Simulation summary

We ran r²SCAN+rVV10 on InAsTe3 (P21/m) and found that its shortest As–Te distance is 2.70 angstrom and its shortest In–Te distance is 2.94 angstrom.
When Sb2O3 (#56) is calculated with DFT-r2SCAN, the shortest Sb–O distance is 1.99 angstrom.
When Ba2EuSbO6 (Fm-3m) is calculated with DFT-r2SCAN, the shortest Sb–O distance is 1.99 angstrom, the shortest Eu–O distance is 2.27 angstrom and the shortest Ba–O distance is 3.01 angstrom.
When AgGaAl4S8 (#111) is calculated with DFT-r2SCAN, the shortest Al–S distance is 2.22 angstrom, the shortest Ga–S distance is 2.29 angstrom and the shortest Ag–S distance is 2.55 angstrom.
When LaMg2ZnP3 (#194) is calculated with DFT-r2SCAN, the shortest Zn–P distance is 2.38 angstrom, the shortest Mg–P distance is 2.53 angstrom and the shortest La–P distance is 2.99 angstrom.
When Ba3MgSi2O8 (#147) is calculated with DFT-r2SCAN, the shortest Si–O distance is 1.61 angstrom, the shortest Mg–O distance is 2.11 angstrom and the shortest Ba–O distance is 2.56 angstrom.
We ran DFT-r2SCAN on Ba2RhOF6 (Cc) and found that its shortest Rh–O distance is 1.88 angstrom, its shortest Rh–F distance is 1.96 angstrom and its shortest Ba–F distance is 2.60 angstrom.
We ran r²SCAN+rVV10 on AgCuHgGeSe4 (#82) and found that its shortest Cu–Se distance is 2.38 angstrom, its shortest Ge–Se distance is 2.39 angstrom, its shortest Ag–Se distance is 2.61 angstrom and its shortest Hg–Se distance is 2.70 angstrom.
When BaCa6O(AsO4)4 (R-3m) is calculated with DFT-r2SCAN, the shortest As–O distance is 1.67 angstrom, the shortest Ca–O distance is 2.35 angstrom and the shortest Ba–O distance is 2.82 angstrom.
When Sr2MnSi2O7 (#113) is calculated with r²SCAN+U, the shortest Si–O distance is 1.60 angstrom, the shortest Mn–O distance is 2.03 angstrom and the shortest Sr–O distance is 2.56 angstrom.
We ran r²SCAN+U on La3CoO6 (Cmc21) and found that its shortest Co–O distance is 1.83 angstrom and its shortest La–O distance is 2.34 angstrom.
We ran r²SCAN+rVV10 on Mg(H2PO4)2·4H2O (P-1) and found that its shortest H–O distance is 0.96 angstrom, its shortest P–O distance is 1.50 angstrom and its shortest Mg–O distance is 2.03 angstrom.
When Ru2Al3 (#139) is calculated with DFT-r2SCAN, the shortest Ru–Al distance is 2.51 angstrom.
We ran DFT-r2SCAN on Ba2Zn2P2O (C2/m) and found that its shortest Zn–O distance is 2.09 angstrom, its shortest Zn–P distance is 2.40 angstrom and its shortest Ba–O distance is 2.77 angstrom.
We ran DFT-r2SCAN on LiNd2IrO6 (#14) and found that its shortest Ir–O distance is 1.93 angstrom, its shortest Li–O distance is 2.04 angstrom and its shortest Nd–O distance is 2.36 angstrom.
We ran DFT-r2SCAN on langasite-type La3Ga5SnO14 and found that its shortest Ga–O distance is 1.81 angstrom, its shortest Sn–O distance is 2.06 angstrom and its shortest La–O distance is 2.44 angstrom.
We ran DFT-r2SCAN on Zn2SnSiN4 (#31) and found that its shortest Si–N distance is 1.74 angstrom, its shortest Zn–N distance is 2.02 angstrom and its shortest Sn–N distance is 2.05 angstrom.
When Ca3IrO6 (#14) is calculated with DFT-r2SCAN, the shortest Ir–O distance is 1.92 angstrom and the shortest Ca–O distance is 2.26 angstrom.
We ran DFT-r2SCAN on davanite (K2TiSi6O15) and found that its shortest Si–O distance is 1.58 angstrom, its shortest Ti–O distance is 1.94 angstrom and its shortest K–O distance is 2.81 angstrom.
When In3VO7 (#63) is calculated with DFT-r2SCAN, the shortest V–O distance is 1.75 angstrom and the shortest In–O distance is 2.19 angstrom.
When SrIr2O6 (#162) is calculated with DFT-r2SCAN, the shortest Ir–O distance is 1.96 angstrom and the shortest Sr–O distance is 2.52 angstrom.
We ran DFT-r2SCAN on cubic perovskite SrNbO3 (Pm-3m) and found that its shortest Nb–O distance is 2.02 angstrom and its shortest Sr–O distance is 2.86 angstrom.
We ran DFT-r2SCAN on AgSeF5 (Cc) and found that its shortest Se–F distance is 1.72 angstrom and its shortest Ag–F distance is 2.43 angstrom.
When Y4CN (#74) is calculated with DFT-r2SCAN, the shortest Y–N distance is 2.46 angstrom and the shortest Y–C distance is 2.47 angstrom.
We ran r²SCAN+U on Fr2SrV4O12 (#123) and found that its shortest V–O distance is 1.64 angstrom, its shortest Sr–O distance is 2.64 angstrom and its shortest Fr–O distance is 3.24 angstrom.
When Cr3Pt (#223) is calculated with DFT-r2SCAN, the distance between nearest chromium atoms is 2.41 angstrom and the shortest Cr–Pt distance is 2.69 angstrom.
We ran DFT-r2SCAN on Ba2Ta6O15(TeO3)2 (#12) and found that its shortest Ta–O distance is 1.86 angstrom, its shortest Te–O distance is 1.88 angstrom and its shortest Ba–O distance is 2.78 angstrom.
When Mg2ZrO4 (#12) is calculated with DFT-r2SCAN, the shortest Mg–O distance is 1.96 angstrom and the shortest Zr–O distance is 2.08 angstrom.
When KAg2FeV2O8 (#147) is calculated with r²SCAN+U, the shortest V–O distance is 1.65 angstrom, the shortest Fe–O distance is 2.01 angstrom, the shortest Ag–O distance is 2.32 angstrom and the shortest K–O distance is 2.96 angstrom.
We ran r²SCAN+U on K2VO(P2O7) (#100) and found that its shortest P–O distance is 1.49 angstrom, its shortest V–O distance is 1.59 angstrom and its shortest K–O distance is 2.70 angstrom.
We ran DFT-r2SCAN on K2YF5 (#62) and found that its shortest Y–F distance is 2.18 angstrom and its shortest K–F distance is 2.63 angstrom.
We ran DFT-r2SCAN on CsTaB2O6 (#31) and found that its shortest B–O distance is 1.35 angstrom, its shortest Ta–O distance is 1.87 angstrom and its shortest Cs–O distance is 3.13 angstrom.